{"formula": "full-Heusler TiMn2Ge (110)", "sg": "Fm-3m, #225", "case": "6.1 Å thick layer", "xc": "PBEsol+DMFT", "maximum long-time d-shell magnetic moment in the paramagnetic phase [μB]": 2.018, "max. d-shell μ_inst [μB]": 2.686}
{"formula": "MgLa2Ir3Ge4", "sg": "P-4m2, #115", "case": "cadmium atom occupying a magnesium lattice site, 1 out of 4", "xc": "AM05", "remark": "doubtful: it includes the strain energy of another functional's geometry", "ΔE_sub [eV]": 0.5}
{"formula": "In8P3Sb5", "sg": "R3m", "case": "neutral P vacancy (site 3 of 3), 48-atom cell, from the pure elements", "xc": "DFT (PBEsol)", "remark": "doubtful: it relaxed to a cell whose proportions differ from the given one's by over 8%", "E_f [eV]": 2.2}
{"formula": "Ag2AuIn", "sg": "Fm-3m, #225", "xc": "DFT (r2SCAN)", "remark": "doubtful: two programs disagree under PBEsol", "reflectance at 589 nm [%]": 72.29, "absorption index k at 589 nm": 4.062, "real refractive index (193 nm)": 1.055, "absorption index k at 193 nm": 1.421}
{"formula": "TaV2Fe3", "sg": "P4/mmm, #123", "case": "neutral iron vacancy defect (4-fold site), 24-atom host supercell, chemical potentials taken from the elemental phases", "xc": "DFT (r2SCAN)", "remark": "doubtful: the cells may be in different spin or electronic states, so their differences needn't come from the stated change", "E_f [eV]": 0.7}
{"formula": "U2SbN2 (101)", "sg": "I4/mmm, #139", "case": "10.9 Å thick layer", "xc": "DFT (PBEsol)", "specific surface energy [J m⁻²]": 1.5}
{"formula": "Ru4NiSi5 (100)", "sg": "C2/m, #12", "case": "5.9 Å thick layer", "xc": "hybrid DFT (HSE06)", "computed electronic band gap [eV]": 0.0}
{"formula": "weberite Na2NiCrF7", "case": "neutral fluorine vacancy defect (next to 1 Cr), 44-atom supercell", "xc": "r2SCAN+rVV10", "remark": "not the ground state", "net magnetic moment of the simulation cell (spin only) [μB]": 21, "maximum site-projected spin moment [μB]": 3.129}
{"formula": "Ru2IrO6", "case": "(0001)-oriented slab, approximately 8 Å thick, {111} in cubic notation, with sulfur replacing the outermost oxygen", "xc": "hybrid DFT (HSE06)", "electron work function [eV]": 5.4}
{"formula": "Mn2Zn5", "sg": "C2/c, #15", "xc": "PET-OMat-S (machine-learned potential)", "remark": "not the ground state", "GH [GPa]": 37.39, "Young's modulus E in the Hill approximation [GPa]": 96.54, "Poisson's ratio (Hill)": 0.291, "longitudinal sound velocity vl (polycrystalline) [km s⁻¹]": 4.163, "shear sound speed (polycrystalline) [km s⁻¹]": 2.261, "Debye temperature from elastic constants [K]": 310.4}
{"formula": "ZrAuGa", "sg": "P63mc", "xc": "DFT (PBEsol)", "remark": "without LO-TO splitting", "highest phonon wavenumber at q = 0 (without LO–TO splitting) [1/cm]": 217}
{"formula": "IrGe (100)", "sg": "Pnma, #62", "case": "5.6 Å thick layer", "xc": "HISS+SOC", "remark": "doubtful: it includes the strain energy of another functional's geometry", "specific surface energy [J m⁻²]": 2.6}